Calculated properties

compound & case & method & remark & net Co growth per cycle (200 °C) [atoms/nm²] & net Si growth per cycle (200 °C) [atoms/nm²] & net Co growth per cycle (300 °C) [atoms/nm²] & net Si growth per cycle (300 °C) [atoms/nm²] & net Co growth per cycle (400 °C) [atoms/nm²] & net Si growth per cycle (400 °C) [atoms/nm²] \\
\hline
thermal ALD of CoSi on Co/Si-terminated CoSi(100) from Co(CH2CHCH2)(CO)3, then SiH2Cl2 & doses: 10 Pa for 2 s then 100 Pa for 10 s, with 5 s purges & a mean-field microkinetic model on r2SCAN+rVV10//rev-vdW-DF2 (worse than guessing on published processes) & this model missed its lab check; growth from the precursor alone may be false; the model has no sink for the precursor's carbon, so any that stays limits growth; some by-products' volatility is assumed; the slab's lower magnetic state isn't used; self-limited growth, off the film's composition, with solid C favoured & 2.3 & 4.6 & 0.74 & 1.5 & 1.9 & 3.7 \\
thermal CoSi2 ALD on Si-terminated CoSi2(111) with CoCl2(tmeda) as the cobalt precursor and Si3H8 as the subsequent co-reactant & doses: 10 Pa for 2 s then 100 Pa for 10 s, with 5 s purges, tmeda: tetramethylethylenediamine & a mean-field microkinetic model on rev-vdW-DF2 (worse than guessing on published processes) & this model missed its lab check; growth from the precursor alone may be false; the precursor already loosens a ligand as it lands; the model has no sink for the precursor's carbon, so any that stays limits growth; some by-products' volatility is assumed; saturation is unsure, as dense layers rebuild the surface; self-limited growth; the amount may depend on the film's assumed reach & 8.0 & 16 & 14 & 27 & 16 & 33 \\